DFT results

defect complex V_O + 2 H near the heterointerface of an amorphous Al2O3 film on amorphous InGa3Zn2O8, distance from interface 1 into the amorphous Al2O3: 5.2 Å
functional: r2SCAN
remark: one site in one model; the passivant doesn't stay bonded at the defect; the same calculation in HSE06 missed its lab check
transition level above valence band of amorphous InGa3Zn2O8 (+4/+2): 1.42 eV

defect complex V_O + 2 H near the heterointerface of an amorphous HfO2 film on amorphous InGa3Zn2O8, distance from interface 1 into the amorphous InGa3Zn2O8: 2.5 Å
functional: HISS
remark: one site in one model; one charge is only metastable; the glass itself may hold the carrier; includes a wider rearrangement of the stack; the same calculation in HSE06 missed its lab check
transition level above valence band of amorphous InGa3Zn2O8 (+2/0): 4.27 eV